Simulation summary

formula; symmetry; system; functional; remark; ω_max(Γ) [1/cm]
NiCuSb2; P-3m1; +2% biaxial strain in the (11-20) plane; HSE06 hybrid DFT; without LO-TO splitting; 208